Simulation summary

[r2SCAN] InGaZnO4 (amorphous, quench rate = 3 K/ps), In atom (neighbours O at 2.09, 2.14, 2.19, 2.19, 2.29 and 2.32 Å; nearest metal Zn at 2.93 Å), quenched structure 5, no defects (remark: not checked against measurements; a learned potential made the glass): In 1s BE shift (initial state only) vs. mean In BE of the defect-free film = -0.05 eV
[r2SCAN] amorphous In-Ga-Zn oxide (In:Ga:Zn = 1:2:1), In atom (bonded to 5 O; 2.83 Å from the defect) at interstitial H (charge -1; as H on metal; nearest metals Ga at 1.5 Å, Ga at 2.7 Å, In at 2.8 Å, Ga at 3.0 Å and Ga at 3.0 Å) (remark: not checked against measurements; a learned potential made the glass; usually not the lowest form at this charge; includes a lasting rearrangement of the glass; without the cell's charged background, about 0.2 eV higher per unit of positive charge; with the core hole its sign may differ): In 1s BE shift (initial state only) vs. mean In BE of the defect-free film = 0.30 eV, initial-state indium 1s core-electron binding energy minus that of the same atom without the defect = 0.19 eV
[r2SCAN] In-Ga-Zn oxide (amorphous, 3:2:1 metal atomic ratio), In atom (bonded to 6 O; 3.82 Å from the defect) at interstitial H (charge -1; as H on metal; nearest metals In at 1.9 Å, In at 2.0 Å, Ga at 2.8 Å, Ga at 3.0 Å and In at 3.5 Å) (remark: not checked against measurements; a learned potential made the glass; the structure isn't a minimum in HSE06; usually not the lowest form at this charge; without the cell's charged background, about 0.2 eV higher per unit of positive charge; with the core hole its sign may differ): In 1s BE shift (initial state only) vs. mean In BE of the defect-free film = -0.01 eV, initial-state indium 1s core-electron binding energy minus that of the same atom without the defect = 0.08 eV
[r2SCAN] amorphous indium zinc oxide with an atomic In:Zn ratio of 1:5, In atom (bonded to 5 O; 3.42 Å from the defect) at an O vacancy holding one H (charge -1; as H on metal; the missing O was bonded to 4 Zn; nearest metals Zn at 1.8 Å, Zn at 1.9 Å, Zn at 2.1 Å, Zn at 2.7 Å and Zn at 3.1 Å) (remark: not checked against measurements; a learned potential made the glass; it may ionize in a larger cell; metals trap two of the electrons, and in HSE06 such forms are almost never as stable as charge +1; without the cell's charged background, about 0.2 eV higher per unit of positive charge; with the core hole its sign may differ): In 1s BE shift (initial state only) vs. mean In BE of the defect-free film = 0.06 eV, initial-state indium 1s core-electron binding energy minus that of the same atom without the defect = -0.21 eV
[r2SCAN] In-Ga-Zn oxide (amorphous, 5:1:3 metal atomic ratio), In atom (bonded to 5 O and 1 H; to 5 O without the defect; 1.89 Å from the defect) at an O vacancy holding two H (charge 0; as two H on metals; the missing O was bonded to 3 In and 1 Zn; nearest metals In at 2.0 Å, In at 2.5 Å, Zn at 2.5 Å, In at 2.7 Å and In at 2.8 Å) (remark: not checked against measurements; a learned potential made the glass; includes a lasting rearrangement of the glass; with the core hole its sign may differ): In 1s BE shift (initial state only) vs. mean In BE of the defect-free film = 0.50 eV, initial-state indium 1s core-electron binding energy minus that of the same atom without the defect = 0.81 eV
[r2SCAN] In-Ga-Zn oxide (amorphous, 1:1:2 metal atomic ratio), In atom (bonded to 6 O; 3.53 Å from the defect) at interstitial H (charge -1; as a hydroxyl; nearest metals Ga at 2.3 Å, Zn at 2.4 Å, Zn at 2.5 Å, Ga at 2.6 Å and In at 2.8 Å) (remark: not checked against measurements; a learned potential made the glass; metals trap two of the electrons, and in HSE06 such forms are almost never as stable as charge +1; includes a lasting rearrangement of the glass; without the cell's charged background, about 0.2 eV higher per unit of positive charge; with the core hole its sign may differ): In 1s BE shift (initial state only) vs. mean In BE of the defect-free film = 0.21 eV, initial-state indium 1s core-electron binding energy minus that of the same atom without the defect = -0.03 eV
[r2SCAN] In-Ga-Zn oxide (amorphous, 2:1:1 metal atomic ratio), In atom (bonded to 5 O; 3.50 Å from the defect) at an O vacancy holding two H (charge 0; as two H on metals; the missing O was bonded to 2 In and 2 Zn; nearest metals Zn at 2.0 Å, In at 2.1 Å, In at 2.2 Å, Zn at 2.5 Å and Zn at 3.4 Å) (remark: not checked against measurements; a learned potential made the glass; with the core hole its sign may differ): In 1s BE shift (initial state only) vs. mean In BE of the defect-free film = 0.42 eV, initial-state indium 1s core-electron binding energy minus that of the same atom without the defect = 0.09 eV
[r2SCAN] amorphous In2O3, In atom (bonded to 5 O and 1 H; to 6 O without the defect; 2.10 Å from the defect) at an O vacancy holding two H (charge +2; as one H on metal and a hydroxyl; the missing O was bonded to 4 In; nearest metals In at 2.1 Å, In at 2.5 Å, In at 2.8 Å, In at 2.9 Å and In at 3.5 Å) (remark: not checked against measurements; a learned potential made the glass; without the cell's charged background, about 0.2 eV higher per unit of positive charge; with the core hole its sign may differ): In 1s BE shift (initial state only) vs. mean In BE of the defect-free film = 0.57 eV, initial-state indium 1s core-electron binding energy minus that of the same atom without the defect = 0.41 eV
[r2SCAN] In-Ga-Zn oxide (amorphous, 1:1:4 metal atomic ratio), In atom (bonded to 6 O; 3.87 Å from the defect) at an O vacancy (charge 0; the missing O was bonded to 1 In and 3 Zn; nearest metals Zn at 1.5 Å, Zn at 1.7 Å, In at 1.9 Å, Zn at 2.5 Å and Zn at 3.6 Å) (remark: not checked against measurements; a learned potential made the glass; with the core hole its sign may differ): In 1s BE shift (initial state only) vs. mean In BE of the defect-free film = -0.33 eV, initial-state indium 1s core-electron binding energy minus that of the same atom without the defect = -0.04 eV
[r2SCAN] amorphous In-Ga oxide (In:Ga = 3:1), In atom (bonded to 6 O; 2.92 Å from the defect) at interstitial H (charge +1; as a hydroxyl; nearest metals In at 2.6 Å, In at 2.7 Å, In at 2.8 Å, In at 2.9 Å and In at 3.0 Å) (remark: not checked against measurements; a learned potential made the glass; includes a lasting rearrangement of the glass; without the cell's charged background, about 0.2 eV higher per unit of positive charge; with the core hole its sign may differ): In 1s BE shift (initial state only) vs. mean In BE of the defect-free film = 0.49 eV, initial-state indium 1s core-electron binding energy minus that of the same atom without the defect = 0.22 eV
[r2SCAN] amorphous In-Ga-Zn oxide (In:Ga:Zn = 3:1:2), In atom (bonded to 5 O; 2.57 Å from the defect) at interstitial H (charge +1; as a hydroxyl; nearest metals Zn at 2.3 Å, Zn at 2.3 Å, In at 2.6 Å, In at 2.9 Å and In at 3.0 Å) (remark: not checked against measurements; a learned potential made the glass; without the cell's charged background, about 0.2 eV higher per unit of positive charge; with the core hole its sign may differ): In 1s BE shift (initial state only) vs. mean In BE of the defect-free film = 0.23 eV, initial-state indium 1s core-electron binding energy minus that of the same atom without the defect = 0.25 eV
[r2SCAN] amorphous indium zinc oxide with an atomic In:Zn ratio of 1:2, In atom (bonded to 5 O and 1 H; to 6 O without the defect; 2.17 Å from the defect) at an O vacancy holding two H (charge 0; as two H on metals; the missing O was bonded to 2 In and 2 Zn; nearest metals Zn at 1.9 Å, In at 2.1 Å, In at 2.2 Å, Zn at 3.0 Å and Zn at 3.3 Å) (remark: not checked against measurements; a learned potential made the glass; with the core hole its sign may differ): In 1s BE shift (initial state only) vs. mean In BE of the defect-free film = 0.35 eV, initial-state indium 1s core-electron binding energy minus that of the same atom without the defect = 0.48 eV